DFT-HSE06 gives tetragonal AgCuAl2Te4 (I-42m) a calculated E_gap of 1.47 eV.
AM05 predicts that monoclinic LaY5P6 (C2/m) has a calculated E_gap of 0.00 eV.